First-principles data

HSEsol run on LaPa7O19 [R3m] finished: computed band gap = 3.5 eV
DFT-HSE06 run on Sr4GeSiB4O14 [P1] finished: computed least direct gap = 6.51 eV